Simulation summary

DD-RSH-CAM run on cubic AlSb, Zn_i center (remark: a lower state may be missing; this method missed its lab check) finished: lowest stable defect charge state = 0.00 e
DFT (r2SCAN) run on InGaZnO4 in the amorphous phase, O atom (bonded to 2 In and 1 Ga; 3.80 Å from the defect) at an O vacancy (charge 0; the missing O was bonded to 3 In; nearest metals In at 1.7 Å, In at 1.8 Å, In at 2.1 Å, Zn at 3.1 Å and In at 3.2 Å) (remark: such values missed their lab check; a learned potential made the glass) finished: C_Q (e²qQ/h) of ¹⁷O = 5.68 MHz, quadrupolar asymmetry parameter η_Q = 0.62
r2SCAN+rVV10 run on wurtzite-structure Al0.75Sc0.25N with 16.7% of its cation sites occupied by Y, (0001) film, 0% biaxial strain, one Al28Sc12Y8N48 SQS, lowest-barrier unconstrained switching path found, 48 f.u. (remark: not checked against measurements) finished: barrier height for polarization switching = 49.7 meV per formula unit
rev-vdW-DF2 run on reaction Rh(chd)* + O* → Rh(cyclo[CH2CHCHCHCHCH])* + OH* on Rh(111), chd: 1,3-cyclohexadiene (remark: this method missed its lab check) finished: energy barrier measured from the isolated adsorbed reactants = 0.99 eV
r2SCAN ΔSCF on r2SCAN+rVV10 geometries run on amorphous SiO2 with a surface Si-CH3 density of 4.1 nm⁻², C atom (in a molecule with no bond to the surface; bonded to 3 H and O; one of 3 alike) of intact adsorbed Si(nPr)(OMe)3, surface coverage 0.69 nm⁻² (remark: its lab check passed, but had no case like this; one small patch, and a learned potential made the glass) finished: C 1s binding energy (referenced to the vacuum level of the adsorbate-free surface, calibrated to one measured line) = 291.41 eV
r2SCAN+rVV10 run on Ru(0001), with a quarter layer of O in hcp hollows (2×2), surface Ru atom (bonded to H, O and 9 Ru; 1.1 Å below the adsorbate-free surface's top heavy atom; one of 2 alike) beside reacted SiH3(NiPr2) (split into C6H14NSi (on O and Ru) and 3 × H (on Ru)), coverage 0.99 per nm² (remark: other products may be lower) finished: bonded Ru–H distance = 1.86 Å, bonded Ru–O distance = 2.02 Å, min. Ru-Ru bond distance = 2.57 Å, longest Ru–Ru bond length = 2.84 Å
DFT (r2SCAN) run on V_O with added H near the a-Al2O3/a-SiO2 interface, d_int = 0.6 Å (in a-Al2O3, from interface #1) (remark: one site in one model; includes a wider rearrangement of the stack; not checked against measurements) finished: hydrogen binding energy with respect to interstitial H 3.6 Å into amorphous SiO2 (positive = bound), Fermi level in the middle of the amorphous Al2O3 band gap = 2.37 eV, H binding energy relative to interstitial H 3.6 Å into a-SiO2, positive if bound, E_F at the CBM of a-Al2O3 = 0.80 eV
B2GP-PLYP-D3(BJ)//ωB97X-D3(BJ) run on dissociative electron attachment to gas-phase SeOCl yielding SeCl⁻ + O (remark: not checked against measurements) finished: 0 K thermochemical limit for the reaction = 1.51 eV
rev-vdW-DF2 run on a 4-atom Cu cluster on bare β-Si3N4(0001), unreacted with the surface (remark: the same calculation in r2SCAN+rVV10 missed its lab check; the surface is metastable, as it has a lower form) finished: energy of the heaped or upright form less the flat-lying form = 0.44 eV
r2SCAN+rVV10 run on a shorted capacitor of polar (Pca21) Hf0.5Zr0.5O2 (001) between Ti-ended TiN(111) electrodes, 8 cation planes thick, ordered alloy, rock-salt TiN strained to fit the film, abrupt single-domain model, polarization counted from cubic fluorite, with 1/2 N added for each outermost cation at its top interface, polarized away from the top interface (remark: not checked against measurements; the film became distorted at an interface) finished: polarization along the film normal for the mid-film structure at zero electric field, with respect to cubic fluorite = 46.7 μC cm⁻², electric displacement field at the center of the film = 45.0 μC cm⁻², mid-film strain along the film normal, referenced to bulk with identical in-plane lattice constants = 0.3 %, mean bulk cation–anion polar displacement along the out-of-plane direction = 0.29 Å
ωB97M-V//ωB97X-D3(BJ) run on the gas-phase dissociative ionization e⁻ + WOCl4 → WOCl3⁺ + Cl + 2 e⁻ (remark: not checked against measurements) finished: 0 K thermochemical limit for the reaction = 10.92 eV
r2SCAN-D4/SMD//B3LYP-D4 run on the aqueous cleavage of the Si-O bond of Si(OSiH3)2(CH3)-OSiH3 (a cluster model of a low-k organosilicate) by HF, 3 further explicit waters, etchant at 1 mol/L, associative path (remark: this method missed its lab check) finished: activation free energy at 25 °C (largest rise from the reactants or any earlier minimum) = 64.0 kJ mol⁻¹, log10 of the pseudo-first-order Eyring rate constant per bond in s⁻¹ at 25 °C and 1 mol/L etchant = 1.6
HISS run on 4H-SiC [P6_3mc], Va_C-Cl_C, hexagonal–hexagonal C site pair, spin magnetic moment 1 μB at charge +2 and 0 μB at charge +1, in a higher-lying local minimum at charge +2 finished: mass-weighted lattice relaxation ΔQ between the +2 and +1 charge states = 1.55 amu^½ Å, largest atom displacement on changing charge state, +2/+1 = 0.25 Å
PBEsol ΔSCF on r2SCAN+rVV10 geometries run on bare, unpassivated (110) RuAl, Si atom (bonded to 3 C and Cl) of intact adsorbed SiMe3Cl, surface coverage 1.00 nm⁻² (remark: its lab check passed, but had no case like this; at best metastable, as a reacted form is lower; the hole is probably overscreened in this small cell) finished: Fermi-referenced Si 2p3/2 XPS binding energy calibrated to a single measured peak = 101.34 eV
r2SCAN molecular dynamics run on dimerized Si(100) (2×1) with a single F chemisorbed on every dimer atom, one impact of a neutral 15 eV Ar atom, incident along the normal, aimed at a point 0.1 Å from the highest atom, which is F, on a line that passes 0.11 Å from F 1.5 Å above the top and 0.60 Å from Si at the top, slab at 0 K (remark: not checked against measurements; one trajectory, not a mean) finished: exit angle of the scattered Ar from the surface normal = 14 deg, deflection angle of the reflected Ar from its incoming direction = 166 deg
r2SCAN+rVV10 run on LaF3 in its bulk form [P-3c1], etch reaction LaF3(s) + 2 HCl(g) → LaFCl2(g) + 2 HF(g) finished: overall energy of reaction per atom etched = 4.62 eV
optB86b-vdW run on 6-layer stack of BN in Ab Bc Ab Bc Ab Bc stacking, bottom-up stacking notation, uppercase anions (remark: not checked against measurements) finished: lattice constant set equal to that of the freestanding monolayer = 2.510 Å, interlayer adhesion energy per interface = 25.67 meV/Å², potential step ΔV (upper minus lower vacuum) = 139.4 mV, P_2D (out of plane, positive upward) = 1.234 pC/m
DFT (r2SCAN) run on amorphous In-Ga-Zn oxide (In:Ga:Zn = 3:1:1), In atom (bonded to 5 O; 3.35 Å from the defect) at interstitial H (charge +1; as a hydroxyl; nearest metals In at 2.6 Å, In at 2.7 Å, Zn at 2.9 Å, In at 2.9 Å and In at 3.1 Å) (remark: such values missed their lab check, which had only other elements; a learned potential made the glass) finished: C_Q (e²qQ/h) of ¹¹⁵In = -315 MHz, quadrupolar asymmetry parameter η_Q = 0.87
r2SCAN molecular dynamics run on pristine Cu(111), one impact of a neutral 25 eV Cl atom, incident along the normal, on a line that passes 0.71 Å from Cu at the top and 1.90 Å from Cu at the top, slab at 0 K (remark: not checked against measurements; one trajectory, not a mean) finished: energy along the normal that the reflected Cl lacks to escape = 0.22 eV, lateral kinetic energy of the reflected Cl (as it skims along the surface) = 2.96 eV
binary-encounter-Bethe (BEB) theory on Hartree-Fock orbitals with an ωB97M-V threshold run on gaseous MnI(CO), name: carbonyliodomanganese (remark: not checked against measurements; Hartree-Fock's electronic state may differ from DFT's) finished: total cross section for ionization by electron impact at 50 eV = 10.6 Å², total cross section for ionization by electron impact at 70 eV = 10.9 Å², total cross section for ionization by electron impact at 100 eV = 10.4 Å², total cross section for ionization by electron impact at 200 eV = 8.29 Å², total cross section for ionization by electron impact at 500 eV = 4.97 Å², total cross section for ionization by electron impact at 1000 eV = 3.05 Å²
LAK on r2SCAN geometries run on In-Ga-Zn oxide (amorphous, 5:1:6 metal atomic ratio), Zn atom (bonded to 4 O; 2.92 Å from the defect) at an O vacancy (charge 0; the missing O was bonded to 1 In, 1 Ga and 2 Zn; nearest metals Ga at 1.7 Å, In at 1.8 Å, Zn at 1.9 Å, Zn at 2.8 Å and Zn at 2.9 Å) (remark: such values missed their lab check; a learned potential made the glass) finished: QCC C_Q for Zn-67 = 22.9 MHz
DFT (LDA) run on polar orthorhombic HfO2 whose cation sites are 3.12% Al and 3.12% Sc, with 1.56% of the O sites vacant to compensate, fully relaxed Hf30AlScO63 supercell, one special quasi-random structure (remark: not checked against measurements) finished: calculated E_g (counting any defect levels) = 3.73 eV
DFT-PBEsol run on interstitial C at the asymmetric 33.6° grain boundary (-2 -13 5)/(-3 -3 2) (Σ33) in bcc Mo, site ranked 48 of 76 from the most stable by a learned potential, 0.72 solute atoms per nm² (remark: not checked against measurements) finished: segregation energy E_seg, referenced to the lowest-energy site in bulk Mo (negative means segregation is favorable) = -0.65 eV
RPBE on r2SCAN geometries run on initially bare W(110), then modified (added Cl: 4.7 per nm²), recoil ejection of WCl from the surface, kick along the outward normal to the group WCl as a whole with ligands that it shared with its neighbours, which has 10 W-W, 1 W-Cl and 2 Cl-W bonds to the surface and whose W lies 1.83 Å below the highest atom, 0.85 nm² cell at 0 K (remark: the same calculation in r2SCAN missed its lab check on differences between elements' cohesive energies) finished: unrelaxed binding energy of WCl (cost of removal as a neutral unit, all atoms fixed) = 9.16 eV